- Ca3OSe2 (#15): DFT-r2SCAN elastic constant C11 64.6 GPa, elastic constant C12 31.1 GPa, elastic constant C13 35.8 GPa, elastic constant C22 111 GPa, elastic constant C23 34.0 GPa, elastic constant C33 102 GPa
- HgIn2Te2 (#11): r2SCAN+rVV10 (remark: elastically unstable) elastic constant C46 -0.8 GPa
- C18H12F4I2N2 (#2): r2SCAN+rVV10 elastic constant C24 11.8 GPa, elastic constant C25 -10.8 GPa, elastic constant C26 -16.4 GPa, elastic constant C34 1.8 GPa, elastic constant C35 -3.9 GPa, elastic constant C36 -6.3 GPa
- Sr2Ga3 (Cmcm): DFT-r2SCAN elastic constant C44 28.5 GPa, elastic constant C55 28.7 GPa, elastic constant C66 26.6 GPa
- LaNiB3O7 (#67): r2SCAN+U elastic constant C44 115 GPa, elastic constant C55 98.1 GPa, elastic constant C66 125 GPa
- MnScCr2Se6 (R3): DFT-r2SCAN elastic constant C11 111 GPa, elastic constant C12 50.4 GPa, elastic constant C13 56.8 GPa, elastic constant C33 111 GPa, elastic constant C44 33.6 GPa, elastic constant C14 -6.1 GPa
- C11H11BF2O3S (#2): r2SCAN+rVV10 elastic constant C11 20.2 GPa, elastic constant C12 8.5 GPa, elastic constant C13 13.2 GPa, elastic constant C22 16.9 GPa, elastic constant C23 8.2 GPa, elastic constant C33 28.7 GPa
- Ca2ZnRuO6 (#12): DFT-r2SCAN elastic constant C11 238 GPa, elastic constant C12 98.8 GPa, elastic constant C13 125 GPa, elastic constant C22 227 GPa, elastic constant C23 112 GPa, elastic constant C33 254 GPa
- YNi2B6 (#71): DFT-r2SCAN elastic constant C11 396 GPa, elastic constant C12 159 GPa, elastic constant C13 91.8 GPa, elastic constant C22 308 GPa, elastic constant C23 157 GPa, elastic constant C33 511 GPa
- Mn3Co2RhAs3 (#38): DFT-r2SCAN elastic constant C44 68.7 GPa, elastic constant C55 58.3 GPa, elastic constant C66 69.7 GPa
- Nb5S2 (#15): DFT-r2SCAN elastic constant C44 69.7 GPa, elastic constant C55 88.8 GPa, elastic constant C66 33.6 GPa, elastic constant C15 -20.3 GPa, elastic constant C25 9.5 GPa, elastic constant C35 12.3 GPa
- Sc6MgIn5 (#71): DFT-r2SCAN elastic constant C44 68.6 GPa, elastic constant C55 6.4 GPa, elastic constant C66 69.0 GPa
- C20H22N4O6 (#2): r2SCAN+rVV10 elastic constant C45 2.3 GPa, elastic constant C46 1.7 GPa, elastic constant C56 0.6 GPa
- Ag2AsSe5 (P1): r2SCAN+rVV10 elastic constant C11 43.1 GPa, elastic constant C12 20.1 GPa, elastic constant C13 20.5 GPa, elastic constant C22 29.9 GPa, elastic constant C23 19.9 GPa, elastic constant C33 35.4 GPa
- Y4CuSeS2 (P2/m): DFT-r2SCAN elastic constant C44 58.6 GPa, elastic constant C55 56.1 GPa, elastic constant C66 42.0 GPa, elastic constant C15 -18.3 GPa, elastic constant C25 25.7 GPa, elastic constant C35 -4.6 GPa
- PrPt (#63): DFT-r2SCAN elastic constant C11 124 GPa, elastic constant C12 69.9 GPa, elastic constant C13 83.3 GPa, elastic constant C22 144 GPa, elastic constant C23 85.1 GPa, elastic constant C33 130 GPa
- Li3In2(PO4)3 (#148): DFT-r2SCAN elastic constant C11 163 GPa, elastic constant C12 65.9 GPa, elastic constant C13 68.5 GPa, elastic constant C33 126 GPa, elastic constant C44 53.6 GPa, elastic constant C14 -4.4 GPa
- C38H32As2 (#5): r2SCAN+rVV10 elastic constant C44 3.2 GPa, elastic constant C55 1.2 GPa, elastic constant C66 6.2 GPa, elastic constant C15 0.8 GPa, elastic constant C25 0.7 GPa, elastic constant C35 0.5 GPa
- C12H10Cl2NNaO5 (#2): r2SCAN+rVV10 elastic constant C45 -5.9 GPa, elastic constant C46 2.2 GPa, elastic constant C56 -4.2 GPa
- Sr2NiRh3 (#166): DFT-r2SCAN elastic constant C11 159 GPa, elastic constant C12 90.5 GPa, elastic constant C13 75.2 GPa, elastic constant C33 153 GPa, elastic constant C44 40.1 GPa, elastic constant C14 3.5 GPa
- MgIr2Ga2 (#127): DFT-r2SCAN elastic constant C11 252 GPa, elastic constant C12 172 GPa, elastic constant C13 112 GPa, elastic constant C33 324 GPa, elastic constant C44 68.3 GPa, elastic constant C66 47.3 GPa
- ordered GaSb0.5P0.5 (#115): r2SCAN+rVV10 elastic constant C11 136 GPa, elastic constant C12 22.8 GPa, elastic constant C13 48.5 GPa, elastic constant C33 113 GPa, elastic constant C44 53.4 GPa, elastic constant C66 30.7 GPa
- Sr2PdAs2 (#12): r2SCAN+rVV10 elastic constant C46 -2.3 GPa
- La3Pt4Al7 (#12): DFT-r2SCAN elastic constant C11 159 GPa, elastic constant C12 79.1 GPa, elastic constant C13 63.5 GPa, elastic constant C22 181 GPa, elastic constant C23 90.9 GPa, elastic constant C33 157 GPa
- Sr2Ru3O10 (#2): DFT-r2SCAN elastic constant C44 51.4 GPa, elastic constant C55 52.7 GPa, elastic constant C66 16.7 GPa, elastic constant C14 1.4 GPa, elastic constant C15 -0.3 GPa, elastic constant C16 2.0 GPa
- C18H20N2NiO4 (P-1): r2SCAN+rVV10 elastic constant C24 0.1 GPa, elastic constant C25 -2.4 GPa, elastic constant C26 -0.2 GPa, elastic constant C34 5.8 GPa, elastic constant C35 1.8 GPa, elastic constant C36 -0.9 GPa
- Mg2V2O7 (#15): DFT-r2SCAN elastic constant C11 55.0 GPa, elastic constant C12 38.7 GPa, elastic constant C13 35.4 GPa, elastic constant C22 144 GPa, elastic constant C23 69.1 GPa, elastic constant C33 140 GPa
- Ti3AgZn4 (#47): DFT-r2SCAN elastic constant C11 112 GPa, elastic constant C12 107 GPa, elastic constant C13 110 GPa, elastic constant C22 186 GPa, elastic constant C23 39.3 GPa, elastic constant C33 192 GPa
- Zr2Au3Ga (#69): DFT-r2SCAN elastic constant C44 75.5 GPa, elastic constant C55 37.7 GPa, elastic constant C66 35.8 GPa
- BaCeO3 (Pnma): DFT-r2SCAN elastic constant C11 182 GPa, elastic constant C12 73.5 GPa, elastic constant C13 93.0 GPa, elastic constant C22 188 GPa, elastic constant C23 93.5 GPa, elastic constant C33 194 GPa
- SrCoAs2O7 (#14): r2SCAN+U elastic constant C44 29.6 GPa, elastic constant C55 41.4 GPa, elastic constant C66 40.4 GPa, elastic constant C15 -14.2 GPa, elastic constant C25 -8.6 GPa, elastic constant C35 0.7 GPa
- C16H30CrO4P2 (#2): r2SCAN+rVV10 elastic constant C45 2.3 GPa, elastic constant C46 -0.2 GPa, elastic constant C56 0.8 GPa